crystal  symmetry  case  theory  remark  net p spin on the atom (in its PAW sphere) [electrons]
monoclinic HfO2  P21/c  F on O's site next to Mg on Hf's site, charge 0, spin 1/2, on the O site with 3 Hf at a mean 2.08 Å, about C1 symmetry, nucleus: O with 1 Mg at 2.17 Å and 2 Hf at 2.17 to 2.23 Å, with the most spin  DFT-HSE06  this charge is never the stable one  0.681
α-aluminium oxide  R-3c  interstitial Ta atom (Ta_i), charge 0, spin 1/2, about C1 symmetry, nucleus: O with 4 Al at 1.85 to 2.09 Å, 3.16 Å from the atom with the most spin  DFT-HSE06  -  0.009